With one-shot HSE06 on r2SCAN+rVV10 orbitals and geometries, we obtain for a free-standing (001) slab of polar orthorhombic (Pca21) Hf₀.₅Zr₀.₅O₂ with 6 cation layers (P ∥ c, Hf/Zr layer-ordered, 1×2 supercell, passivated by 2 OH⁻ on the +P face and 2 H⁺ on the −P face, 1 Ca_Hf + 1 V_O per 53 Å², dopants in the top cation layer of the +P face) (remark: not checked against measurements; includes a lasting rearrangement of the host) a solution energy per calcium atom from rock-salt CaO, releasing monoclinic HfO₂ of -0.652 eV per Ca.
Calculations on a free-standing (101) film of 6 cation layers cut from tetragonal (P42/nmc) ZrO2 (indexed on a 3.6 × 3.6 × 5.2 Å cell, bare, doped with 1 Ca for Zr and 1 O vacancy per 45 Å² cell, dopants in the outermost cation layer) with LDA on r2SCAN+rVV10 geometries (remark: not checked against measurements) yield a solution energy per calcium atom from rock-salt CaO, releasing monoclinic ZrO₂ of -1.236 eV per Ca and a dopant-induced shift in the vacuum-level step ΔE_vac (dopant side minus far side) of -0.53 eV.